DFT results

crystal, space group, functional, result
InFeLa2O6, P21/c, r²SCAN+U, stiffness matrix element C46 -4.2 GPa
V2FeSi, Ama2, DFT (r2SCAN), stiffness matrix element C44 151 GPa; stiffness matrix element C55 118 GPa; stiffness matrix element C66 109 GPa
Ir4SrP3, P4/mmm, DFT (r2SCAN), stiffness matrix element C11 313 GPa; stiffness matrix element C12 173 GPa; stiffness matrix element C13 75.4 GPa; stiffness matrix element C33 145 GPa; stiffness matrix element C44 32.1 GPa; stiffness matrix element C66 172 GPa
NbTaSe4, P-6m2, r²SCAN+rVV10, stiffness matrix element C11 163 GPa; stiffness matrix element C12 51.6 GPa; stiffness matrix element C13 9.6 GPa; stiffness matrix element C33 41.9 GPa; stiffness matrix element C44 12.5 GPa